Computed values

Compound & Symmetry & System & Method & Remark & Result \\
\hline
Hf$_{0.5}$Zr$_{0.5}$O$_{2}$ (polar orthorhombic Pca2₁) doped with Ca on 3.12% of the cation sublattice and charge-balanced by vacancies on 1.56% of O sites & - & uniform switching through the tetragonal structure, (111) film, ε$_{biax}$ = +2%, one quasirandom Zr$_{16}$Hf$_{15}$CaO$_{63}$ cell & HSE06 on r²SCAN+rVV10 geometries & not checked against measurements; the tetragonal structure is no minimum here, so the path may pass by others & polarisation switching barrier 32.5 meV per formula unit \\
CH$_{3}$O-covered Si-terminated TaSi$_{2}$(10$\bar{1}$2) & - & periodic surface cell of 1.53 square nanometres & rev-vdW-DF2 & the surface itself rearranges & φ (coverage 9.2 nm⁻²) 2.72 eV; adsorbate Bader charge, averaged over the adlayer, at 9.2 adsorbates/nm² -0.82 e \\
a-In–Ga–Zn–O with cation ratio In:Ga:Zn = 5:1:6 & - & O atom (bonded to 1 In and 2 Zn at 1.93 to 2.09 Å), sample 3, generated by quenching, no defect introduced & r²SCAN with semicore states & such values missed their lab check; a learned potential made the glass & C_Q(¹⁷O) -5.08 MHz \\
low-density amorphous structure of InGaZnO$_{4}$ at 5.53 grams per cubic centimetre & - & In atom (bonded to 4 O; 2.90 Å from the defect) at an O vacancy holding one H (charge +1; as H on metal; the missing O was bonded to 3 In and 1 Zn; nearest metals In at 1.8 Å, In at 2.5 Å, In at 2.8 Å, In at 2.9 Å and Zn at 3.0 Å) & LAK on r²SCAN geometries & such values missed their lab check, which had only other elements; a learned potential made the glass & C_Q (e²qQ/h) of ¹¹⁵In 186 MHz \\
model 2 of the SiO$_{2}$/Si$_{3}$N$_{4}$ interface & - & Si atom (bonded to 3 N at 1.87 to 1.97 Å; 0.0 Å from the defect's centre; 2.3 Å into the amorphous Si3N4 from the interface) at a Si dangling bond (backed by three N) (charge -1; 2.3 Å into the amorphous Si3N4 from the interface) in a stack & HSE06 ΔSCF & atoms' shifts narrowly missed their lab check; one small model of the interface; the frozen core made Si's shifts 12% too large in test molecules & ΔE$_{B}$(Si 2p) referenced to the average line position inside the a-Si$_{3}$N$_{4}$ layer without the defect -1.90 eV \\
gaseous WO2(OMe)⁻ & - & anion of: methoxodioxotungsten & ωB97M-V//ωB97X-D3(BJ) & - & lowest-energy spin multiplicity 1 \\
the reaction Al(N(CH3)2)(CH3)2* → Al(N(CH3)2)(CH3)* + CH3* on Mo(110) & - & - & optB88-vdW//rev-vdW-DF2 & this method puts whole depositions too far uphill & ΔE$_{rxn}$ (species adsorbed separately) -0.42 eV \\
reaction Ru(chd)(CO)3* → Ru(CO)3* + chd* on Ru(0001) precovered with 5.0 O per nm² & - & 1.59 nm² cell, chd: 1,3-cyclohexadiene & harmonic transition-state theory on optB88-vdW//rev-vdW-DF2 & the same calculation in rev-vdW-DF2 missed its lab check on clean surfaces' barriers; the path may rise further; only an estimate, as no saddle converged; may be too fast, as any rise to the separated fragments isn't counted & log10(k$_{f}$/s⁻¹) at 200 °C -12.9; log10(k$_{f}$/s⁻¹) at 300 °C -8.0; log10(k$_{f}$/s⁻¹) at 400 °C -4.6 \\
TiN(001)–amorphous Ta$_{2}$O$_{5}$–TiN(001) junction with O added at an areal density of 5.2 nm⁻² & - & Ta atom (bonded to 6 O at 1.86 to 2.22 Å; 3.5 Å into the amorphous Ta2O5 from the electrode's outer plane) in a stack & LAK ΔSCF on r²SCAN geometries & atoms' shifts narrowly missed their lab check; one small model of the interface; the oxide's binding energies are probably too high & Ta 4f XPS binding energy difference (solid vs. Fermi level minus gas-phase TaF$_{5}$ vs. vacuum level) -10.24 eV \\
gas-phase reaction Ir(iPr-amd)(CO)2 → Ir(CO)2 + iPr-amd & - & iPr-amd: N,N'-diisopropylacetamidinato & ωB97M-V//PBE0-D3(BJ) & not checked against measurements; unsure, as CCSD(T) disagrees; spin-orbit coupling is treated only roughly & bond dissociation enthalpy (BDE) at 298 K 413.6 kJ/mol; ΔG$_{r}$ at 298 K and 1 bar 358 kJ/mol; ΔG$_{r}$ at 500 K and 1 bar 318 kJ/mol; ΔG$_{r}$ at 700 K and 1 bar 278 kJ/mol \\
vapor-phase conversion of Al(CH$_{3}$)$_{3}$ to Al((CH$_{3}$)$_{3}$CNH)(CH$_{3}$)$_{2}$ by protonolysis with (CH$_{3}$)$_{3}$CNH$_{2}$ (byproduct CH$_{4}$) & - & - & r²SCAN-D4//ωB97X-D3(BJ) & - & reaction enthalpy ΔH$_{r}$ (298 K) -101.1 kJ/mol \\
a-In–Ga–Zn–O with cation ratio In:Ga:Zn = 2:1:1 & - & Ga atom (bonded to 5 O at 1.87 to 2.02 Å), sample 3, generated by quenching, no defect introduced & DFT-r2SCAN & such values missed their lab check; a learned potential made the glass; the sign means little, as η is near 1 & ⁷¹Ga C_Q 16.8 MHz; η$_{Q}$ 0.93 \\
RhH(acac)(NH$_{2}$) formation from Rh(acac) and NH$_{3}$ via gas-phase oxidative addition & - & acac: acetylacetonate & PBE0-D3(BJ)//ωB97X-D3(BJ) & the same calculation in ωB97M-V missed its lab check on transition metals' reaction enthalpies; a ground state's spin is unsure & reaction enthalpy ΔH$_{r}$ (298 K) -73.7 kJ/mol \\
the transition state of the gas-phase abstraction IrCl3 + CH3 → IrCl2 + CH3Cl & - & quartet path & ωB97X-D3(BJ) & - & modulus of the imaginary frequency ω‡ 459 cm^-1; Ir–C bond length (additional bond between the reactants) 2.10 Å; Ir-C Mayer bond order (extra bond between the reactants) 0.58; Ir–H bond length (additional bond between the reactants) 1.88 Å; Ir-H Mayer bond order (extra bond between the reactants) 0.25; Hirshfeld charge of the first reactant fragment -0.23 e \\
the aqueous cleavage of the Si-Si bond of Si(OH)3-SiH3 (a cluster model of silicon) by NH2O⁻ & - & 3 further explicit waters, etchant at 1 mol/L, associative path & PBE0-D3(BJ)/SMD//B3LYP-D4 & this method missed its lab check; the change with temperature is unreliable; B3LYP-D4 and ωB97M-V disagree, so the saddle may be misplaced & log10 of the Eyring rate constant per bond (s⁻¹) at 80 °C and 1 M etchant 4.9 \\
polar orthorhombic (Pca21) ZrO2 with La on 6.25% of the cation sites, Ga on 6.25% of the cation sites and compensating vacancies on 3.12% of the O sites & - & stress-free, one quasi-random Zr28La2Ga2O62 cell & DFT-r2SCAN & not checked against measurements; the polar phase is strongly distorted & ε$_{∞}$ (mean) 4.88 \\
trigonal NbLiO$_{3}$ & - & W$_{Li}$ center & DD-RSH-CAM & an unsure finite-size correction & FWHM at 300 K of the luminescence from hole capture by a centre of charge +4 0.84 eV \\
zinc-blende BP & F$\bar{4}$3m & H$_{P}$ center, neutral, H relaxed off-center & DFT-r2SCAN & - & off-centre shift of hydrogen relative to the lattice site 0.91 Å \\
an adatom of Au on free-standing monolayer MoS2 (2H) under 2% biaxial tension & - & - & rev-vdW-DF2 & not checked against measurements & E$_{f}$(q = 0), μ_Au = μ(fcc Au) 2.45 eV \\
reaction Al(C2H5)(Cp)* → Al(C2H5)* + (Cp)* on Al/Ni-terminated NiAl(110) & - & - & RPBE//rev-vdW-DF2 & this method puts whole depositions too far uphill & ΔE$_{rxn}$ (species adsorbed separately) 0.07 eV \\
wurtzite ZnO & P6$_{3}$mc & V$_{O}$-In$_{Zn}$ complex, charge +1, atom: Zn with 3 O at 1.94 to 1.96 Å, 2.0 Å from the defect & DFT-r2SCAN & the vacancy's electrons may be shared out unevenly & ground-state q$_{Bader}$(Zn) 1.08 e; change in Zn Bader charge relative to the perfect crystal -0.19 e \\
amorphous In-Ga-Zn oxide (In:Ga:Zn = 2:3:1) & - & Ga atom (bonded to 4 O and 1 H; to 4 O without the defect; 1.83 Å from the defect) at interstitial H (charge -1; as H on metal; nearest metals In at 1.8 Å, Ga at 1.8 Å, Zn at 2.8 Å, Ga at 3.0 Å and In at 3.1 Å) & LAK on r²SCAN geometries & such values missed their lab check; a learned potential made the glass; usually not the lowest form at this charge; the sign means little, as η is near 1 & ⁷¹Ga C_Q 19.5 MHz \\
HfSiO$_{4}$ & I4$_{1}$/amd & V$_{O}$-V$_{O}$ complex, charge 0, atom: Si with 2 O at 1.70 Å, 1.5 Å from the defect & HSE06 ΔSCF on r²SCAN geometries & such values missed their lab check; the frozen core may make Si's shifts 10 to 20% too large & ΔE$_{B}$(Si 2p) relative to the perfect crystal -1.98 eV \\
the gas-phase dissociative electron attachment e⁻ + HfCl4(SMe2) → HfCl3(SMe2)⁻ + Cl & - & - & r²SCAN-D4//ωB97X-D3(BJ) & not checked against measurements; a ground state's spin is unsure & reaction threshold energy from thermochemistry at 0 K 4.46 eV \\
3C-SiC & F$\bar{4}$3m & Zr$_{C}$ center, neutral charge state, relaxed off-site Zr, interstitial-vacancy-like configuration & HSE06 (partly with r²SCAN force constants) + T-matrix and Boltzmann transport & the same calculation in r2SCAN missed its lab check; may not be converged in the phonon mesh; from a small supercell, whose images affect the defect strongly & 300 K lattice thermal conductivity at a defect density of 1E17 cm-3 535 W m⁻¹ K⁻¹; lattice thermal conductivity at 300 K for a defect concentration of 1 × 10¹⁸ cm⁻³ 498 W m⁻¹ K⁻¹; lattice thermal conductivity at 300 K for a defect concentration of 1 × 10¹⁹ cm⁻³ 353 W m⁻¹ K⁻¹; lattice thermal conductivity at 300 K for a defect concentration of 1 × 10²⁰ cm⁻³ 152 W m⁻¹ K⁻¹ \\
isolated neutral S–Ti atom pair & - & most stable electronic state found, E = 0 for the dissociated atoms & scalar-relativistic LDA & not checked against measurements & two-body interaction energy at 1 Å separation 65.95 eV; two-body interaction energy at 1.1 Å separation 40.54 eV; two-body interaction energy at 1.2 Å separation 25.29 eV; two-body interaction energy at 1.3 Å separation 14.52 eV; two-body interaction energy at 1.4 Å separation 6.800 eV; two-body interaction energy at 1.5 Å separation 1.638 eV \\
pseudomorphic Re on Au(111) & - & 2 monolayers & r²SCAN+rVV10 & - & work function (WF) 4.85 eV; d$_{min}$ between first-ML atoms and substrate Au 2.82 Å; QTAIM (Bader) charge per atom of the first layer 0.27 e; magnitude of the Hirshfeld spin population N↑ − N↓ per atom in the top layer 0.00 Bohr magnetons; top-layer d-band center, ε$_{d}$ − E$_{F}$ -0.36 eV \\
Si & Fd-3m & ordered alloy with B on 1 of 8 Si sites, neutral Si7B cell of symmetry P-43m, in tension along [111], other stresses relaxed & DFT-r2SCAN & - & volume strain ε$_{V}$ in tension at ε = 15% 9.2 %; volume strain ε$_{V}$ in tension at ε = 17.5% 11.4 %; volume strain ε$_{V}$ in tension at ε = 18.2% 12.1 %; volume strain ε$_{V}$ in tension at ε = 18.8% 12.5 %; volume strain ε$_{V}$ in tension at ε = 19.4% 13.1 % \\
a-In–Ga–Zn–O with cation ratio In:Ga:Zn = 1:1:2 & - & O atom (bonded to 1 In, 1 Ga and 2 Zn; to 1 Ga and 2 Zn without the defect; 3.72 Å from the defect) at interstitial H (charge +1; as a hydroxyl; nearest metals Zn at 2.3 Å, Zn at 2.6 Å, Zn at 2.6 Å, In at 2.7 Å and In at 2.8 Å) & DFT-r2SCAN & such values missed their lab check; a learned potential made the glass & C_Q(¹⁷O) -2.72 MHz; η$_{Q}$ 0.66 \\
hydroxylated anatase TiO$_{2}$(001) with 4.7 terminal OH/nm² after adsorption of 3.1 HF/nm² & - & in-plane supercell area: 1.28 nm2 & r²SCAN+rVV10 & from a provisional projection & mean ICOHP per H-O bond, added H with 1 O neighbors -9.25 eV; mean BO(H–O) by ICOBI, added H bonded to 1 O 0.77 \\
conversion of adsorbed AlH$_{3}$Cl and adsorbed Rh(CO)$_{2}$ into adsorbed RhH(CO)$_{2}$ and adsorbed AlH$_{2}$Cl on Al/Rh-terminated RhAl(110) & - & - & rev-vdW-DF2 & this method puts whole depositions too far uphill & ΔE$_{rxn}$ (species adsorbed separately) -0.03 eV \\
monoclinic (P21/c) Hf0.5Zr0.5O2 with Ca on 6.25% of the cation sites and compensating vacancies on 3.12% of the O sites & - & clamped to the polar phase's (001) plane at -2% biaxial strain, in its own lowest orientation, one quasi-random Hf15Zr15Ca2O62 cell & r²SCAN+rVV10 & - & effective number of nearest neighbors of O 3.3; mean interatomic distance from O to its bonded neighbors 2.114 Å \\